MgBe₄Te₅ in P2₁ was studied in HSEsol, where its calculated least direct gap equals 3.19 eV and its density equals 4.87 g/cm³. titanium nitride bromide in P4/nmm was studied in HSE06, where its calculated least direct gap equals 1.56 eV. Within r2SCAN+rVV10, germanium disulfide in Cmc2₁ is found to have a calculated least direct gap of 1.68 eV. Within r2SCAN+U, Fe5Ti2WO12 in P1 is found to have a calculated least direct gap of 1.54 eV. mercury sulfide in Pnma was studied in HSE06, where its calculated least direct gap equals 1.05 eV. As measured, HgS (α, P3121) has a band gap of 2.03 eV (direct). K₃GaO₃ in P6₃/m was studied in HSE06, where its calculated least direct gap equals 3.67 eV, its density equals 2.72 g/cm³ and its energy above competing phases equals 106 meV/atom. Within HSE06, Cs₄SnTe₄ in P-43n is found to have a calculated least direct gap of 2.53 eV. RbLi₂I₂Br in Pnma was studied in HSE06, where its calculated least direct gap equals 4.97 eV.